DFT results

the reaction SiH3Cl* → SiH3* + Cl* on Si-terminated NbSi2(10-12) precovered with 9.1 Cl per nm², 1.53 nm² cell; harmonic transition-state theory on rev-vdW-DF2 (remark: this method missed its lab check on clean surfaces' barriers; the layer has a lower arrangement that the search missed; the barrier may be too high, as the path starts above the reactants' lowest state; the surface itself rearranges; counts from the reactant's rearranged layer; the top may be too high, as its layer is in a higher form than the reactant's; the search may have missed a lower arrangement of the layer; may include a further rebuilding of the surface); log10 of the reactive uptake coefficient at 300 °C, excluding site blocking by the layer -23.5
CH3OH* → CH3O* + H* step on the (111) facet of Ir precovered with 1.9 hfac per nm², 1.61 nm² cell, hfac: hexafluoroacetylacetonate; harmonic transition-state theory on rev-vdW-DF2 (remark: this method missed its lab check on clean surfaces' barriers; the barrier may be too high, as the path starts above the reactants' lowest state; any barrier to entering the layer is left out); log10 of the reactive uptake coefficient at 300 °C, excluding site blocking by the layer -4.1
WOCl4(ads) → WOCl3(ads) + Cl(ads) on Si-terminated tetragonal WSi2(112), CH3-precovered at 4.8 nm⁻², periodic surface cell of 1.24 square nanometres; harmonic transition-state theory on RPBE//rev-vdW-DF2 (remark: the surface itself rearranges; the layer rearranges into a higher form than its reference, and a lower one may exist; DFT didn't follow the whole path; may be too fast, as any rise to the separated fragments isn't counted); log10 of the reactive uptake coefficient at 300 °C, excluding site blocking by the layer -29.7
the reaction HCOOH* → HCOO* + H* on Mo(321) precovered with 1.8 acac per nm², 1.67 nm² cell, acac: acetylacetonate; harmonic transition-state theory on RPBE//rev-vdW-DF2 (remark: the layer has a lower arrangement that the search missed; any barrier to entering the layer is left out); log10 of the reactive uptake coefficient at 300 °C, excluding site blocking by the layer -2.6
Si2H6* dissociation to SiH3SiH2* + H* on F/Ru(0001) with 11.8 F atoms/nm², periodic surface cell of 1.02 square nanometres; harmonic transition-state theory on RPBE//rev-vdW-DF2 (remark: the barrier may be too high, as the path starts above the reactants' lowest state; any barrier to entering the layer is left out; an earlier saddle may be higher); log10 of the reactive uptake coefficient at 300 °C, excluding site blocking by the layer -9.5
the reaction HCOOH* → CHOH* + O* on Rh(211) precovered with 1.7 acac per nm², 1.78 nm² cell, acac: acetylacetonate; harmonic transition-state theory on rev-vdW-DF2 (remark: this method missed its lab check on clean surfaces' barriers; any barrier to entering the layer is left out); log10 of the reactive uptake coefficient at 300 °C, excluding site blocking by the layer -4.6
dissociation of adsorbed TaI5 into TaI4* and I* on Si-terminated TaSi2(10-12) bearing 6.5 CH3 per nm², periodic surface cell of 1.53 square nanometres; harmonic transition-state theory on r2SCAN+rVV10//rev-vdW-DF2 (remark: the same calculation in rev-vdW-DF2 missed its lab check on clean surfaces' barriers; the surface itself rearranges; any barrier to entering the layer is left out; may be too fast, as any rise to the separated fragments isn't counted); log10 of the reactive uptake coefficient at 300 °C, excluding site blocking by the layer 0.0
reaction NiCp(NO)* → Ni(NO)* + (Cp)* on Ni/Si-terminated NiSi(111) precovered with 2.6 N(CH3)2 per nm², periodic surface cell of 1.16 square nanometres; harmonic transition-state theory on optB88-vdW//rev-vdW-DF2 (remark: the same calculation in rev-vdW-DF2 missed its lab check on clean surfaces' barriers; the layer rearranges into a higher form than its reference, and a lower one may exist; the path may rise further; only an estimate, as no saddle converged; may be too fast, as any rise to the separated fragments isn't counted); log10 of the reactive uptake coefficient at 300 °C, excluding site blocking by the layer -0.1
dissociation of adsorbed SiCl4 into SiCl3* and Cl* on Si-terminated NiSi2(111) bearing 1.7 PF3 per nm², periodic surface cell of 1.15 square nanometres; harmonic transition-state theory on optB88-vdW//rev-vdW-DF2 (remark: the same calculation in rev-vdW-DF2 missed its lab check on clean surfaces' barriers; any barrier to entering the layer is left out; only an estimate, as no saddle converged; may be too fast, as any rise to the separated fragments isn't counted); log10 of the reactive uptake coefficient at 300 °C, excluding site blocking by the layer -2.3
the reaction Al(CH3)2Cl* → Al(CH3)2* + Cl* on Al/Ni-terminated NiAl(110) precovered with 1.2 iPr-dad per nm², 1.64 nm² cell, iPr-dad: 1,4-diisopropyl-1,4-diazabutadiene; harmonic transition-state theory on RPBE//rev-vdW-DF2 (remark: the saddle has no imaginary mode on a rigid slab; may be too fast, as any rise to the separated fragments isn't counted); log10 of the reactive uptake coefficient at 300 °C, excluding site blocking by the layer -8.0
reaction Co(tmeda)Cl2* → CoCl2* + tmeda* on Co/Si-terminated CoSi(100) precovered with 20.5 Co per nm², 1.56 nm² cell, tmeda: tetramethylethylenediamine; harmonic transition-state theory on rev-vdW-DF2 (remark: this method missed its lab check on clean surfaces' barriers; only an estimate, as no saddle converged; may be too fast, as any rise to the separated fragments isn't counted); log10 of the reactive sticking coefficient at 300 °C 0.0
the reaction SiH3N(CH3)2* → N(CH3)2* + SiH3* on Ru/Si-terminated CsCl-type RuSi(110) precovered with 12.3 F per nm², 0.97 nm² cell; harmonic transition-state theory on optB88-vdW//rev-vdW-DF2 (remark: the same calculation in rev-vdW-DF2 missed its lab check on clean surfaces' barriers; the layer has a lower arrangement that the search missed; the surface itself rearranges; counts from the reactant's rearranged layer; the top may be too high, as its layer is in a higher form than the reactant's; may include a further rebuilding of the surface; only an estimate, as no saddle converged; may be too fast, as any rise to the separated fragments isn't counted); log10 of the reactive uptake coefficient at 300 °C, excluding site blocking by the layer -49.2
dissociation of adsorbed Si3H8 into adsorbed SiH3SiHSiH3 and H on Cl-covered, Si-terminated tetragonal MoSi2(112) (8.1 Cl nm⁻²), periodic surface cell of 1.24 square nanometres; harmonic transition-state theory on RPBE//rev-vdW-DF2 (remark: the layer has a lower arrangement that the search missed; the surface itself rearranges; the layer rearranges into a higher form than its reference, and a lower one may exist; may include a further rebuilding of the surface); log10 of the reactive uptake coefficient at 300 °C, excluding site blocking by the layer -31.7
the reaction Ni(CH2CHCH2)2* → Ni(CH2CHCH2)(CH2CCH2)* + H* on Ni-terminated δ-Ni2Si(100) (axes b < a < c) precovered with 2.9 N(CH3)2 per nm², 1.05 nm² cell; harmonic transition-state theory on optB88-vdW//rev-vdW-DF2 (remark: the same calculation in rev-vdW-DF2 missed its lab check on clean surfaces' barriers; the layer rearranges into a higher form than its reference, and a lower one may exist; may be too fast, as any rise to the separated fragments isn't counted); log10 of the reactive uptake coefficient at 300 °C, excluding site blocking by the layer -1.4
reaction Ti(N(CH3)2)3(Cp)* → Ti(cyclo[CCHCHCHCH])(N(CH3)2)3* + H* on Si-terminated C54-TiSi2(111) precovered with 7.7 CH3 per nm², periodic surface cell of 1.82 square nanometres; harmonic transition-state theory on RPBE//rev-vdW-DF2 (remark: the barrier may be too high, as the path starts above the reactants' lowest state; the surface itself rearranges; the layer rearranges into a higher form than its reference, and a lower one may exist; may be too fast, as any rise to the separated fragments isn't counted); log10 of the reactive uptake coefficient at 300 °C, excluding site blocking by the layer -59.8
the reaction AlH(CH3)2* → AlH(CH3)* + CH3* on Al/Rh-terminated RhAl(110) precovered with 11.9 F per nm², 1.01 nm² cell; harmonic transition-state theory on r2SCAN+rVV10//rev-vdW-DF2 (remark: the same calculation in rev-vdW-DF2 missed its lab check on clean surfaces' barriers; the layer has a lower arrangement that the search missed; the surface itself rearranges; may include a further rebuilding of the surface; may be too fast, as any rise to the separated fragments isn't counted); log10 of the reactive uptake coefficient at 300 °C, excluding site blocking by the layer 0.0
reaction AlH2(EtCp)* → AlH(EtCp)* + H* on Al/Ru-terminated RuAl(110); harmonic transition-state theory on optB88-vdW//rev-vdW-DF2 (remark: the same calculation in rev-vdW-DF2 missed its lab check on barriers); log10 of the reactive sticking coefficient at 300 °C 0.0
reaction Co(EtCp)2* → Co(cyclo[C(CHCH3)CHCHCHCH])(EtCp)* + H* on Si-terminated CoSi2(111) precovered with 8.1 H per nm², periodic surface cell of 1.49 square nanometres; harmonic transition-state theory on r2SCAN+rVV10//rev-vdW-DF2 (remark: the same calculation in rev-vdW-DF2 missed its lab check on clean surfaces' barriers; the layer has a lower arrangement that the search missed; any barrier to entering the layer is left out; may be too fast, as any rise to the separated fragments isn't counted); log10 of the reactive uptake coefficient at 300 °C, excluding site blocking by the layer -5.3